Boltzmann equation in r2SCAN, with Pt's mass set to 72.6 predicts that rhombohedral Ca2Pt3O8 [R-3m] (temperature: 300, mass of: Pt, mass: 72.6) has a share of κ_lat due to interband phonon tunnelling at 300 K (r2SCAN, Boltzmann equation, mass substitution on one element) of 1.11 %, a Γ_4ph/Γ_total of heat-carrying phonons at 300 K (r2SCAN, BTE, mass of one element changed) of 3.1 %, a mean free path Λ_50 at which the normalized cumulative κ_lat reaches 0.5 (r²SCAN BTE, one element's mass modified, T = 300 K) of 89.4 nm, a κ_L along a at 300 K (BTE, r2SCAN, one element's mass modified) of 34.21 W m⁻¹ K⁻¹, a r2SCAN lattice thermal conductivity κ_lat in the b direction at 300 K from the Boltzmann transport equation with one element's mass altered of 34.21 W m⁻¹ K⁻¹ and a c-axis lattice thermal conductivity at 300 K from the Boltzmann transport equation in r2SCAN with the atomic mass of one element altered of 18.84 W m⁻¹ K⁻¹.

Boltzmann equation in r2SCAN, with K's mass set to 156 gives KZn4Sb3O12 [R3] (temperature: 300, mass of: K, mass: 156.0) a share of κ_lat due to interband phonon tunnelling at 300 K (r2SCAN, Boltzmann equation, mass substitution on one element) of 7.84 %, a Γ_4ph/Γ_total of heat-carrying phonons at 300 K (r2SCAN, BTE, mass of one element changed) of 7.9 %, a mean free path Λ_50 at which the normalized cumulative κ_lat reaches 0.5 (r²SCAN BTE, one element's mass modified, T = 300 K) of 44.1 nm, a κ_L along a at 300 K (BTE, r2SCAN, one element's mass modified) of 3.20 W m⁻¹ K⁻¹, a r2SCAN lattice thermal conductivity κ_lat in the b direction at 300 K from the Boltzmann transport equation with one element's mass altered of 3.20 W m⁻¹ K⁻¹ and a c-axis lattice thermal conductivity at 300 K from the Boltzmann transport equation in r2SCAN with the atomic mass of one element altered of 3.46 W m⁻¹ K⁻¹.

Boltzmann equation in r2SCAN, with Ag's mass set to 4 gives rhombohedral Ag2Ta4O11 [R-3c] (temperature: 300, grain: 20, mass of: Ag, mass: 4.0) a share of κ_lat due to interband phonon tunnelling at 300 K (r2SCAN, Boltzmann equation, mass substitution on one element) of 46.95 %, a Γ_4ph/Γ_total of heat-carrying phonons at 300 K (r2SCAN, BTE, mass of one element changed) of 20.3 %, a mean free path Λ_50 at which the normalized cumulative κ_lat reaches 0.5 (r²SCAN BTE, one element's mass modified, T = 300 K) of 3.5 nm, a κ_L along a at 300 K (BTE, r2SCAN, one element's mass modified) of 1.40 W m⁻¹ K⁻¹, a r2SCAN lattice thermal conductivity κ_lat in the b direction at 300 K from the Boltzmann transport equation with one element's mass altered of 1.40 W m⁻¹ K⁻¹ and a c-axis lattice thermal conductivity at 300 K from the Boltzmann transport equation in r2SCAN with the atomic mass of one element altered of 2.27 W m⁻¹ K⁻¹.

Boltzmann equation in r2SCAN, with Li's mass set to 23 gives L-LiTa3O8 (temperature: 300, mass of: Li, mass: 23.0) a share of κ_lat due to interband phonon tunnelling at 300 K (r2SCAN, Boltzmann equation, mass substitution on one element) of 20.70 %, a Γ_4ph/Γ_total of heat-carrying phonons at 300 K (r2SCAN, BTE, mass of one element changed) of 7.6 %, a mean free path Λ_50 at which the normalized cumulative κ_lat reaches 0.5 (r²SCAN BTE, one element's mass modified, T = 300 K) of 27.2 nm, a κ_L along a at 300 K (BTE, r2SCAN, one element's mass modified) of 2.57 W m⁻¹ K⁻¹, a r2SCAN lattice thermal conductivity κ_lat in the b direction at 300 K from the Boltzmann transport equation with one element's mass altered of 3.39 W m⁻¹ K⁻¹ and a c-axis lattice thermal conductivity at 300 K from the Boltzmann transport equation in r2SCAN with the atomic mass of one element altered of 2.63 W m⁻¹ K⁻¹.

Boltzmann equation in r2SCAN, with Sb's mass set to 209 gives GaSbO3 [P21/c] (temperature: 300, mass of: Sb, mass: 209.0) a share of κ_lat due to interband phonon tunnelling at 300 K (r2SCAN, Boltzmann equation, mass substitution on one element) of 10.51 %, a Γ_4ph/Γ_total of heat-carrying phonons at 300 K (r2SCAN, BTE, mass of one element changed) of 7.2 %, a mean free path Λ_50 at which the normalized cumulative κ_lat reaches 0.5 (r²SCAN BTE, one element's mass modified, T = 300 K) of 46.2 nm, a κ_L along a at 300 K (BTE, r2SCAN, one element's mass modified) of 4.53 W m⁻¹ K⁻¹, a r2SCAN lattice thermal conductivity κ_lat in the b direction at 300 K from the Boltzmann transport equation with one element's mass altered of 4.61 W m⁻¹ K⁻¹ and a c-axis lattice thermal conductivity at 300 K from the Boltzmann transport equation in r2SCAN with the atomic mass of one element altered of 3.38 W m⁻¹ K⁻¹.

Boltzmann equation in r2SCAN, with Al's mass set to 69.7 gives Al2GeTe [I-42d] (temperature: 300, mass of: Al, mass: 69.7) a share of κ_lat due to interband phonon tunnelling at 300 K (r2SCAN, Boltzmann equation, mass substitution on one element) of 1.06 %, a Γ_4ph/Γ_total of heat-carrying phonons at 300 K (r2SCAN, BTE, mass of one element changed) of 9.6 %, a mean free path Λ_50 at which the normalized cumulative κ_lat reaches 0.5 (r²SCAN BTE, one element's mass modified, T = 300 K) of 118.5 nm, a κ_L along a at 300 K (BTE, r2SCAN, one element's mass modified) of 13.67 W m⁻¹ K⁻¹, a r2SCAN lattice thermal conductivity κ_lat in the b direction at 300 K from the Boltzmann transport equation with one element's mass altered of 13.67 W m⁻¹ K⁻¹ and a c-axis lattice thermal conductivity at 300 K from the Boltzmann transport equation in r2SCAN with the atomic mass of one element altered of 13.21 W m⁻¹ K⁻¹.

Boltzmann equation in r2SCAN+rVV10, with Hg's mass set to 65 gives orthorhombic Cu2HgSiTe2Se2 [Fmm2] (temperature: 300, mass of: Hg, mass: 65.0) a share of κ_lat due to interband phonon tunnelling at 300 K (r2SCAN, Boltzmann equation, mass substitution on one element) of 11.04 %, a Γ_4ph/Γ_total of heat-carrying phonons at 300 K (r2SCAN, BTE, mass of one element changed) of 33.6 %, a mean free path Λ_50 at which the normalized cumulative κ_lat reaches 0.5 (r²SCAN BTE, one element's mass modified, T = 300 K) of 15.3 nm, a κ_L along a at 300 K (BTE, r2SCAN, one element's mass modified) of 1.37 W m⁻¹ K⁻¹, a r2SCAN lattice thermal conductivity κ_lat in the b direction at 300 K from the Boltzmann transport equation with one element's mass altered of 1.19 W m⁻¹ K⁻¹ and a c-axis lattice thermal conductivity at 300 K from the Boltzmann transport equation in r2SCAN with the atomic mass of one element altered of 0.86 W m⁻¹ K⁻¹.

Boltzmann equation in r2SCAN+rVV10, with Cd's mass set to 200.6 predicts that monoclinic Cu2CdSiTe2Se2 [C2] (temperature: 300, mass of: Cd, mass: 200.6) has a share of κ_lat due to interband phonon tunnelling at 300 K (r2SCAN, Boltzmann equation, mass substitution on one element) of 2.60 %, a Γ_4ph/Γ_total of heat-carrying phonons at 300 K (r2SCAN, BTE, mass of one element changed) of 15.5 %, a mean free path Λ_50 at which the normalized cumulative κ_lat reaches 0.5 (r²SCAN BTE, one element's mass modified, T = 300 K) of 129.7 nm, a κ_L along a at 300 K (BTE, r2SCAN, one element's mass modified) of 2.65 W m⁻¹ K⁻¹, a r2SCAN lattice thermal conductivity κ_lat in the b direction at 300 K from the Boltzmann transport equation with one element's mass altered of 3.13 W m⁻¹ K⁻¹ and a c-axis lattice thermal conductivity at 300 K from the Boltzmann transport equation in r2SCAN with the atomic mass of one element altered of 3.16 W m⁻¹ K⁻¹.

Boltzmann equation in r2SCAN, with K's mass set to 85 gives KMgBi [P4/nmm] (temperature: 300, mass of: K, mass: 85.0) a share of κ_lat due to interband phonon tunnelling at 300 K (r2SCAN, Boltzmann equation, mass substitution on one element) of 1.92 %, a Γ_4ph/Γ_total of heat-carrying phonons at 300 K (r2SCAN, BTE, mass of one element changed) of 20.8 %, a mean free path Λ_50 at which the normalized cumulative κ_lat reaches 0.5 (r²SCAN BTE, one element's mass modified, T = 300 K) of 26.3 nm, a κ_L along a at 300 K (BTE, r2SCAN, one element's mass modified) of 3.64 W m⁻¹ K⁻¹, a r2SCAN lattice thermal conductivity κ_lat in the b direction at 300 K from the Boltzmann transport equation with one element's mass altered of 3.64 W m⁻¹ K⁻¹ and a c-axis lattice thermal conductivity at 300 K from the Boltzmann transport equation in r2SCAN with the atomic mass of one element altered of 1.31 W m⁻¹ K⁻¹.

Boltzmann equation in r2SCAN, with Mg's mass set to 112.4 gives tetragonal MgBeTe2 [I-42d] (temperature: 300, mass of: Mg, mass: 112.4) a share of κ_lat due to interband phonon tunnelling at 300 K (r2SCAN, Boltzmann equation, mass substitution on one element) of 1.34 %, a Γ_4ph/Γ_total of heat-carrying phonons at 300 K (r2SCAN, BTE, mass of one element changed) of 7.9 %, a mean free path Λ_50 at which the normalized cumulative κ_lat reaches 0.5 (r²SCAN BTE, one element's mass modified, T = 300 K) of 123.8 nm, a κ_L along a at 300 K (BTE, r2SCAN, one element's mass modified) of 7.81 W m⁻¹ K⁻¹, a r2SCAN lattice thermal conductivity κ_lat in the b direction at 300 K from the Boltzmann transport equation with one element's mass altered of 7.81 W m⁻¹ K⁻¹ and a c-axis lattice thermal conductivity at 300 K from the Boltzmann transport equation in r2SCAN with the atomic mass of one element altered of 6.57 W m⁻¹ K⁻¹.

Boltzmann equation in r2SCAN, with Li's mass set to 24.3 predicts that orthorhombic LiSi2N3 [Cmc2_1] (temperature: 300, mass of: Li, mass: 24.3) has a share of κ_lat due to interband phonon tunnelling at 300 K (r2SCAN, Boltzmann equation, mass substitution on one element) of 1.46 %, a Γ_4ph/Γ_total of heat-carrying phonons at 300 K (r2SCAN, BTE, mass of one element changed) of 6.8 %, a mean free path Λ_50 at which the normalized cumulative κ_lat reaches 0.5 (r²SCAN BTE, one element's mass modified, T = 300 K) of 188.8 nm, a κ_L along a at 300 K (BTE, r2SCAN, one element's mass modified) of 25.45 W m⁻¹ K⁻¹, a r2SCAN lattice thermal conductivity κ_lat in the b direction at 300 K from the Boltzmann transport equation with one element's mass altered of 30.80 W m⁻¹ K⁻¹ and a c-axis lattice thermal conductivity at 300 K from the Boltzmann transport equation in r2SCAN with the atomic mass of one element altered of 31.95 W m⁻¹ K⁻¹.

Boltzmann equation in r2SCAN, with S's mass set to 79 predicts that Ag2InGaS4 [I-42m] (temperature: 300, mass of: S, mass: 79.0) has a share of κ_lat due to interband phonon tunnelling at 300 K (r2SCAN, Boltzmann equation, mass substitution on one element) of 14.95 %, a Γ_4ph/Γ_total of heat-carrying phonons at 300 K (r2SCAN, BTE, mass of one element changed) of 31.4 %, a mean free path Λ_50 at which the normalized cumulative κ_lat reaches 0.5 (r²SCAN BTE, one element's mass modified, T = 300 K) of 7.8 nm, a κ_L along a at 300 K (BTE, r2SCAN, one element's mass modified) of 1.20 W m⁻¹ K⁻¹, a r2SCAN lattice thermal conductivity κ_lat in the b direction at 300 K from the Boltzmann transport equation with one element's mass altered of 1.20 W m⁻¹ K⁻¹ and a c-axis lattice thermal conductivity at 300 K from the Boltzmann transport equation in r2SCAN with the atomic mass of one element altered of 0.77 W m⁻¹ K⁻¹.